Calculated properties

At the r²SCAN level, NaPtO3 (#148) shows a plasma energy ħω_p of 0.58 eV, a root mean square (RMS) electron velocity on the Fermi surface of 1.79 ×10⁵ m/s, a ρλ of 293 ×10⁻¹⁶ Ω m², a smallest principal plasma frequency of 0.09 eV, a maximum Drude plasma frequency of 0.71 eV and a ρλ along the most favorable axis of 198 ×10⁻¹⁶ Ω m². According to r²SCAN, BaRhIn2 (#63) has a plasma energy ħω_p of 3.79 eV, a root mean square (RMS) electron velocity on the Fermi surface of 5.74 ×10⁵ m/s, a ρλ of 20.8 ×10⁻¹⁶ Ω m², a smallest principal plasma frequency of 2.93 eV, a maximum Drude plasma frequency of 4.34 eV and a ρλ along the most favorable axis of 16.0 ×10⁻¹⁶ Ω m². At the r²SCAN level, La3Mg (C2/m) shows a plasma energy ħω_p of 3.55 eV, a root mean square (RMS) electron velocity on the Fermi surface of 4.14 ×10⁵ m/s, a ρλ of 17.0 ×10⁻¹⁶ Ω m², a smallest principal plasma frequency of 2.88 eV, a maximum Drude plasma frequency of 3.93 eV and a ρλ along the most favorable axis of 13.2 ×10⁻¹⁶ Ω m². According to r²SCAN, CaPd4GaSn2 (#166) has a plasma energy ħω_p of 5.90 eV, a root mean square (RMS) electron velocity on the Fermi surface of 8.23 ×10⁵ m/s, a ρλ of 11.9 ×10⁻¹⁶ Ω m², a smallest principal plasma frequency of 4.52 eV, a maximum Drude plasma frequency of 6.48 eV and a ρλ along the most favorable axis of 10.0 ×10⁻¹⁶ Ω m². At the r²SCAN level, BaAg2In (#166) shows a plasma energy ħω_p of 4.77 eV, a root mean square (RMS) electron velocity on the Fermi surface of 7.23 ×10⁵ m/s, a ρλ of 18.3 ×10⁻¹⁶ Ω m², a smallest principal plasma frequency of 2.21 eV, a maximum Drude plasma frequency of 5.63 eV and a ρλ along the most favorable axis of 13.8 ×10⁻¹⁶ Ω m². At the r²SCAN level, Mg2NiPt (#139) shows a plasma energy ħω_p of 6.40 eV, a root mean square (RMS) electron velocity on the Fermi surface of 9.85 ×10⁵ m/s, a ρλ of 12.1 ×10⁻¹⁶ Ω m², a smallest principal plasma frequency of 5.81 eV, a maximum Drude plasma frequency of 7.43 eV and a ρλ along the most favorable axis of 8.50 ×10⁻¹⁶ Ω m². According to r²SCAN, PuRhGa (#189) has a plasma energy ħω_p of 1.29 eV, a root mean square (RMS) electron velocity on the Fermi surface of 1.08 ×10⁵ m/s, a ρλ of 36.6 ×10⁻¹⁶ Ω m², a smallest principal plasma frequency of 1.26 eV, a maximum Drude plasma frequency of 1.35 eV and a ρλ along the most favorable axis of 36.3 ×10⁻¹⁶ Ω m². According to r2SCAN+rVV10, CaLa5Se6 (#12) has a plasma energy ħω_p of 3.69 eV, a root mean square (RMS) electron velocity on the Fermi surface of 5.46 ×10⁵ m/s, a ρλ of 20.6 ×10⁻¹⁶ Ω m², a smallest principal plasma frequency of 3.46 eV, a maximum Drude plasma frequency of 3.93 eV and a ρλ along the most favorable axis of 18.7 ×10⁻¹⁶ Ω m². At the r²SCAN level, La2PdAu3As4 (#115) shows a plasma energy ħω_p of 3.48 eV, a root mean square (RMS) electron velocity on the Fermi surface of 5.78 ×10⁵ m/s, a ρλ of 26.8 ×10⁻¹⁶ Ω m², a smallest principal plasma frequency of 1.75 eV, a maximum Drude plasma frequency of 4.07 eV and a ρλ along the most favorable axis of 20.5 ×10⁻¹⁶ Ω m². According to r²SCAN, ScMg2 (#139) has a plasma energy ħω_p of 4.86 eV, a root mean square (RMS) electron velocity on the Fermi surface of 5.43 ×10⁵ m/s, a ρλ of 11.9 ×10⁻¹⁶ Ω m², a smallest principal plasma frequency of 4.20 eV, a maximum Drude plasma frequency of 5.15 eV and a ρλ along the most favorable axis of 11.0 ×10⁻¹⁶ Ω m². At the r²SCAN level, LaY2In9 (#123) shows a plasma energy ħω_p of 5.45 eV, a root mean square (RMS) electron velocity on the Fermi surface of 7.80 ×10⁵ m/s, a ρλ of 14.1 ×10⁻¹⁶ Ω m², a smallest principal plasma frequency of 5.40 eV, a maximum Drude plasma frequency of 5.54 eV and a ρλ along the most favorable axis of 14.1 ×10⁻¹⁶ Ω m². According to r²SCAN, Hf3Zr3Pt4 (#6) has a plasma energy ħω_p of 2.88 eV, a root mean square (RMS) electron velocity on the Fermi surface of 2.58 ×10⁵ m/s, a ρλ of 16.8 ×10⁻¹⁶ Ω m², a smallest principal plasma frequency of 2.67 eV, a maximum Drude plasma frequency of 2.99 eV and a ρλ along the most favorable axis of 15.3 ×10⁻¹⁶ Ω m².